First-principles data

- SnCr2Te4 (I4_1/amd), Va_Sn^{0} center, 28-atom cell, from the pure elements: DFT-PBEsol defect formation enthalpy ΔH_f 0.02 eV